DFT (r2SCAN) run on FeSi-type ZrSb finished: D_calc = 7.75 g/cm3, formation energy with respect to competing phases = 9 meV/atom, cohesion energy = 4.92 eV/atom, electronic density of states at the Fermi level N(EF) = 0.44 per eV per atom
DFT (r2SCAN) run on Ba3GeO5 (I4/mcm) finished: D_calc = 6.02 g/cm3, formation energy with respect to competing phases = -9 meV/atom, cohesion energy = 5.42 eV/atom [expt.: Ba3GeO5 (tetragonal): density 5.79 g/cm³]
DFT (r2SCAN) run on SrAl4 (I4/mmm) finished: D_calc = 2.93 g/cm3, formation energy with respect to competing phases = -68 meV/atom, cohesion energy = 3.50 eV/atom, electronic density of states at the Fermi level N(EF) = 0.25 per eV per atom [expt.: density 2.948 g/cm³ (X-ray density)]
DFT (r2SCAN) run on V6MnGe (Pmna) finished: D_calc = 6.87 g/cm3, formation energy with respect to competing phases = 23 meV/atom, cohesion energy = 4.62 eV/atom, electronic density of states at the Fermi level N(EF) = 0.85 per eV per atom
DFT (r2SCAN) run on Sc2SbTe (P6_3/mmc) finished: D_calc = 5.51 g/cm3, formation energy with respect to competing phases = -13 meV/atom, cohesion energy = 4.49 eV/atom, electronic density of states at the Fermi level N(EF) = 0.63 per eV per atom
DFT (r2SCAN) run on enargite-type Cu3PSe4 finished: D_calc = 5.47 g/cm3, formation energy with respect to competing phases = -18 meV/atom, cohesion energy = 3.35 eV/atom
DFT (r2SCAN) run on Ba4Ga3Si (Pmm2) finished: D_calc = 4.69 g/cm3, formation energy with respect to competing phases = 35 meV/atom, cohesion energy = 3.14 eV/atom, electronic density of states at the Fermi level N(EF) = 0.40 per eV per atom
DFT (r2SCAN) run on LiZr3N4 (I4/mmm) finished: D_calc = 6.05 g/cm3, cohesion energy = 6.48 eV/atom, electronic density of states at the Fermi level N(EF) = 0.142 per eV per atom
DFT (r2SCAN) run on Mo36CuGa18C18 (Amm2), no spin finished: D_calc = 8.60 g/cm3, cohesion energy = 5.51 eV/atom, electronic density of states at the Fermi level N(EF) = 0.499 per eV per atom
DFT (r2SCAN) run on B2 TiRe finished: D_calc = 13.00 g/cm3, formation energy with respect to competing phases = 49 meV/atom, cohesion energy = 6.54 eV/atom, electronic density of states at the Fermi level N(EF) = 0.71 per eV per atom
hybrid DFT (HSE06) run on HoCrB4 (Pbam) finished: D_calc = 7.40 g/cm3, formation energy with respect to competing phases = -136 meV/atom
DFT (r2SCAN) run on Fe2Ga5 (P4/mbm) finished: D_calc = 7.53 g/cm3, formation energy with respect to competing phases = 63 meV/atom, cohesion energy = 3.40 eV/atom, electronic density of states at the Fermi level N(EF) = 0.30 per eV per atom
r2SCAN+rVV10 run on EuPd3B (Pm-3m) finished: D_calc = 9.95 g/cm3, formation energy with respect to competing phases = 138 meV/atom, cohesion energy = 4.92 eV/atom, electronic density of states at the Fermi level N(EF) = 1.05 per eV per atom
r2SCAN+rVV10 run on RuO4 (P-43n) finished: D_calc = 3.82 g/cm3, formation energy with respect to competing phases = 88 meV/atom, cohesion energy = 4.30 eV/atom [expt.: RuO4 (orthorhombic): density 3.29 g/cm³ (294 K)]
DFT (r2SCAN) run on Ba2HoCl7 (P2_1/c) finished: D_calc = 4.07 g/cm3, formation energy with respect to competing phases = -16 meV/atom
r2SCAN+rVV10 run on YZrRu2 (P4/mmm) finished: D_calc = 8.71 g/cm3, formation energy with respect to competing phases = -4 meV/atom, cohesion energy = 6.47 eV/atom, electronic density of states at the Fermi level N(EF) = 0.37 per eV per atom
DFT (r2SCAN) run on Li5AlSi2O8 (C2) finished: D_calc = 2.52 g/cm3, formation energy with respect to competing phases = 18 meV/atom, cohesion energy = 5.49 eV/atom
DFT (PBEsol) run on Sc5TaN6 (C2/m) finished: D_calc = 6.23 g/cm3, formation energy with respect to competing phases = 1 meV/atom, electronic density of states at the Fermi level N(EF) = 0.19 per eV per atom
r2SCAN+rVV10 run on RbCu2In9 (P6/mmm) finished: D_calc = 6.87 g/cm3, formation energy with respect to competing phases = 56 meV/atom, cohesion energy = 2.83 eV/atom, electronic density of states at the Fermi level N(EF) = 0.43 per eV per atom
r2SCAN+rVV10 run on AgMgInSe3 (P-4) finished: D_calc = 4.96 g/cm3, formation energy with respect to competing phases = 16 meV/atom, cohesion energy = 3.43 eV/atom
DFT (r2SCAN) run on Nd3Pt4Zn4 (Immm) finished: D_calc = 11.26 g/cm3, formation energy with respect to competing phases = -12 meV/atom, electronic density of states at the Fermi level N(EF) = 0.47 per eV per atom
DFT (r2SCAN) run on MgZr7Ta8C16 (P-1) finished: D_calc = 10.03 g/cm3, formation energy with respect to competing phases = 15 meV/atom, cohesion energy = 7.91 eV/atom, electronic density of states at the Fermi level N(EF) = 0.22 per eV per atom
r2SCAN+rVV10 run on Pb8Sn7WTe16 (Cm) finished: D_calc = 7.50 g/cm3, formation energy with respect to competing phases = 108 meV/atom, cohesion energy = 3.31 eV/atom, electronic density of states at the Fermi level N(EF) = 0.16 per eV per atom
DFT (r2SCAN) run on GdCu3Al2 (Cmmm) finished: D_calc = 7.02 g/cm3, formation energy with respect to competing phases = -9 meV/atom, cohesion energy = 4.24 eV/atom, electronic density of states at the Fermi level N(EF) = 0.39 per eV per atom
DFT (r2SCAN) run on LiGe3P3 (Pmc2_1) finished: D_calc = 3.64 g/cm3, formation energy with respect to competing phases = 3 meV/atom, cohesion energy = 3.55 eV/atom
DFT (r2SCAN) run on BaCaMg2P2F2 (P4/nmm) finished: D_calc = 3.38 g/cm3, formation energy with respect to competing phases = 56 meV/atom, cohesion energy = 4.26 eV/atom
DFT (r2SCAN) run on YZr4N5 (I4/m) finished: D_calc = 6.97 g/cm3, formation energy with respect to competing phases = 30 meV/atom, cohesion energy = 7.01 eV/atom, electronic density of states at the Fermi level N(EF) = 0.31 per eV per atom
DFT (r2SCAN) run on RbAg3Cd2 (Cmcm) finished: D_calc = 6.77 g/cm3, formation energy with respect to competing phases = 12 meV/atom, cohesion energy = 1.96 eV/atom, electronic density of states at the Fermi level N(EF) = 0.19 per eV per atom
DFT (r2SCAN) run on Hf2ReCu (Fm-3m) finished: D_calc = 14.68 g/cm3, formation energy with respect to competing phases = 10 meV/atom, cohesion energy = 6.34 eV/atom, electronic density of states at the Fermi level N(EF) = 0.59 per eV per atom
r2SCAN+rVV10 run on tetragonal Pb3O4 finished: D_calc = 8.88 g/cm3, formation energy with respect to competing phases = -12 meV/atom, cohesion energy = 4.16 eV/atom [expt.: density 9.1 g/cm³ (minium, given as specific gravity), cohesive energy 3.3927 eV per atom (tetragonal, 0 K)]
DFT (r2SCAN) run on SrThV2O8 (I-4m2) finished: D_calc = 5.12 g/cm3, formation energy with respect to competing phases = -48 meV/atom, cohesion energy = 6.53 eV/atom
DFT (PBEsol) run on Ti2CN (P4/mmm) finished: D_calc = 5.28 g/cm3, formation energy with respect to competing phases = -2 meV/atom, electronic density of states at the Fermi level N(EF) = 0.31 per eV per atom